{"formula": "Y2CoIr3Ge4", "sg": "P-4m2", "xc": "DFT (r2SCAN)", "Vzz(Y) [×10²¹ V/m²]": 3.64, "EFG asymmetry parameter η at the Y site": 0.23, "Vzz(Co) [×10²¹ V/m²]": -2.99, "EFG asymmetry parameter η at the Co site": 0.10, "magnitude of CQ(Co) [MHz]": 30.4, "highest NQR transition frequency for Co [MHz]": 6.50}
{"formula": "SrMnIrO6", "sg": "P312", "xc": "r2SCAN+U", "Vzz(Sr) [×10²¹ V/m²]": -5.15, "EFG asymmetry parameter η at the Sr site": 0.00, "magnitude of CQ(Sr) [MHz]": 38.0, "highest NQR transition frequency for Sr [MHz]": 6.33, "Vzz(Mn) [×10²¹ V/m²]": 1.14, "EFG asymmetry parameter η at the Mn site": 0.00}
{"formula": "WNbB", "sg": "Cmcm, orthorhombic", "xc": "DFT (r2SCAN)", "Vzz(B) [×10²¹ V/m²]": 0.32, "EFG asymmetry parameter η at the B site": 0.73, "magnitude of CQ(B) [MHz]": 0.312, "highest NQR transition frequency for B [MHz]": 0.169}
{"formula": "IrCo2Hf3", "sg": "Cmmm, orthorhombic", "xc": "DFT (r2SCAN)", "Vzz(Co) [×10²¹ V/m²]": -0.76, "EFG asymmetry parameter η at the Co site": 0.17, "magnitude of CQ(Co) [MHz]": 7.74, "highest NQR transition frequency for Co [MHz]": 1.65}
{"formula": "ZrIr", "sg": "Cmcm", "xc": "DFT (r2SCAN)", "Vzz(Zr) [×10²¹ V/m²]": 4.44, "EFG asymmetry parameter η at the Zr site": 0.74, "magnitude of CQ(Zr) [MHz]": 18.9, "highest NQR transition frequency for Zr [MHz]": 5.21}
{"formula": "Pd4TiZr2As4", "sg": "Pm, monoclinic", "xc": "DFT (r2SCAN)", "Vzz(Ti) [×10²¹ V/m²]": -1.77, "EFG asymmetry parameter η at the Ti site": 0.33, "magnitude of CQ(Ti) [MHz]": 10.6, "highest NQR transition frequency for Ti [MHz]": 2.24}
{"formula": "Ra2LiIO6", "sg": "Fm-3m, cubic", "xc": "DFT (r2SCAN)", "Vzz(Li) [×10²¹ V/m²]": 0.00, "Vzz(Ra) [×10²¹ V/m²]": 0.00, "Vzz(I) [×10²¹ V/m²]": 0.00, "Vzz(O) [×10²¹ V/m²]": 14.5, "EFG asymmetry parameter η at the O site": 0.00, "magnitude of CQ(O) [MHz]": 8.98}
{"formula": "HfNiAl2", "sg": "P4/mmm", "xc": "DFT (r2SCAN)", "Vzz(Hf) [×10²¹ V/m²]": 8.73, "EFG asymmetry parameter η at the Hf site": 0.00, "magnitude of CQ(Hf) [MHz]": 711, "highest NQR transition frequency for Hf [MHz]": 152, "Vzz(Ni) [×10²¹ V/m²]": 0.81, "EFG asymmetry parameter η at the Ni site": 0.00}
{"formula": "Fe8Cr", "sg": "I4/mmm, tetragonal", "xc": "DFT (r2SCAN)", "Vzz(Cr) [×10²¹ V/m²]": 2.04, "EFG asymmetry parameter η at the Cr site": 0.00, "magnitude of CQ(Cr) [MHz]": 7.40, "highest NQR transition frequency for Cr [MHz]": 3.70}
{"formula": "ordered Na0.5Li1.5PaS3", "sg": "C2/m, monoclinic", "xc": "DFT (r2SCAN)", "Vzz(Na) [×10²¹ V/m²]": -0.24, "EFG asymmetry parameter η at the Na site": 0.37, "magnitude of CQ(Na) [MHz]": 0.608, "highest NQR transition frequency for Na [MHz]": 0.311}
{"formula": "MgNi12B5", "sg": "Immm", "xc": "DFT (r2SCAN)", "Vzz(Mg) [×10²¹ V/m²]": -0.81, "EFG asymmetry parameter η at the Mg site": 0.72, "magnitude of CQ(Mg) [MHz]": 3.89, "highest NQR transition frequency for Mg [MHz]": 1.08}
{"formula": "HgCu2Cs3Cl9", "sg": "P-3m1, trigonal", "xc": "r2SCAN+U+rVV10", "Vzz(Cu) [×10²¹ V/m²]": -0.03}
{"formula": "AlPtTe4", "sg": "C2/m, monoclinic", "xc": "r2SCAN+rVV10", "Vzz(Al) [×10²¹ V/m²]": 0.83, "EFG asymmetry parameter η at the Al site": 0.70, "magnitude of CQ(Al) [MHz]": 2.95, "highest NQR transition frequency for Al [MHz]": 0.820}
{"formula": "SrP15", "sg": "P-1, triclinic", "xc": "r2SCAN+rVV10", "Vzz(Sr) [×10²¹ V/m²]": -4.38, "EFG asymmetry parameter η at the Sr site": 0.36, "magnitude of CQ(Sr) [MHz]": 32.3, "highest NQR transition frequency for Sr [MHz]": 5.33}
{"formula": "In2ZrMg", "sg": "I4/mmm, tetragonal", "xc": "DFT (r2SCAN)", "Vzz(Mg) [×10²¹ V/m²]": 1.20, "EFG asymmetry parameter η at the Mg site": 0.07, "magnitude of CQ(Mg) [MHz]": 5.78, "highest NQR transition frequency for Mg [MHz]": 1.73, "Vzz(Zr) [×10²¹ V/m²]": 0.75, "EFG asymmetry parameter η at the Zr site": 0.00}
{"formula": "MgFeVP4O14", "sg": "P1, triclinic", "xc": "r2SCAN+U", "Vzz(V) [×10²¹ V/m²]": -7.35, "EFG asymmetry parameter η at the V site": 0.70, "magnitude of CQ(V) [MHz]": 9.24, "highest NQR transition frequency for V [MHz]": 1.88}
{"formula": "ordered CaRh2Sn0.5Ge1.5", "sg": "P-4m2, tetragonal", "xc": "DFT (r2SCAN)", "Vzz(Ca) [×10²¹ V/m²]": 1.00, "EFG asymmetry parameter η at the Ca site": 0.27, "magnitude of CQ(Ca) [MHz]": 0.990, "highest NQR transition frequency for Ca [MHz]": 0.211, "Vzz(Sn) [×10²¹ V/m²]": -13.0, "EFG asymmetry parameter η at the Sn site": 0.00}
{"formula": "YLaPSe", "sg": "R3m, rhombohedral", "xc": "r2SCAN+rVV10", "Vzz(La) [×10²¹ V/m²]": -0.95, "EFG asymmetry parameter η at the La site": 0.00, "magnitude of CQ(La) [MHz]": 4.72, "highest NQR transition frequency for La [MHz]": 1.01, "Vzz(Y) [×10²¹ V/m²]": 0.59, "EFG asymmetry parameter η at the Y site": 0.00}
{"formula": "Mn2Na3Te4", "sg": "C2/c, monoclinic", "xc": "r2SCAN+rVV10", "Vzz(Mn) [×10²¹ V/m²]": 4.11, "EFG asymmetry parameter η at the Mn site": 0.14, "magnitude of CQ(Mn) [MHz]": 32.8, "highest NQR transition frequency for Mn [MHz]": 9.80}
{"formula": "Sn2Fe3S2", "sg": "R-3m, rhombohedral", "xc": "DFT (r2SCAN)", "Vzz(Fe) [×10²¹ V/m²]": 6.03, "EFG asymmetry parameter η at the Fe site": 0.45, "Vzz(S) [×10²¹ V/m²]": 0.34, "EFG asymmetry parameter η at the S site": 0.00, "magnitude of CQ(S) [MHz]": 0.568, "highest NQR transition frequency for S [MHz]": 0.284}
{"formula": "TlKTe", "sg": "Pnma, orthorhombic", "xc": "r2SCAN+rVV10", "Vzz(Te) [×10²¹ V/m²]": -7.35, "EFG asymmetry parameter η at the Te site": 0.45}
{"formula": "NiPd2O2(SeO4)", "sg": "C2/c", "xc": "r2SCAN+U", "Vzz(Ni) [×10²¹ V/m²]": 5.38, "EFG asymmetry parameter η at the Ni site": 0.06, "magnitude of CQ(Ni) [MHz]": 21.1, "highest NQR transition frequency for Ni [MHz]": 10.5, "Vzz(Se) [×10²¹ V/m²]": -27.0, "EFG asymmetry parameter η at the Se site": 0.34}
{"formula": "InBi2Na3S6", "sg": "C2/m, monoclinic", "xc": "DFT (r2SCAN)", "Vzz(Bi) [×10²¹ V/m²]": 2.80, "EFG asymmetry parameter η at the Bi site": 0.08, "magnitude of CQ(Bi) [MHz]": 28.6, "highest NQR transition frequency for Bi [MHz]": 4.77, "Vzz(In) [×10²¹ V/m²]": -1.06, "EFG asymmetry parameter η at the In site": 0.43}
{"formula": "NbSeCl3", "sg": "P2/c, monoclinic", "xc": "r2SCAN+rVV10", "Vzz(Nb) [×10²¹ V/m²]": -13.6, "EFG asymmetry parameter η at the Nb site": 0.23, "magnitude of CQ(Nb) [MHz]": 105, "highest NQR transition frequency for Nb [MHz]": 17.5, "Vzz(Se) [×10²¹ V/m²]": 39.4, "EFG asymmetry parameter η at the Se site": 0.24}